Simulation summary

CuMn2InS4 (I-42m), on the lattice of CuMn2InSe4; DFT-r2SCAN (remark: without LO-TO splitting); highest Γ-point phonon frequency 262 cm⁻¹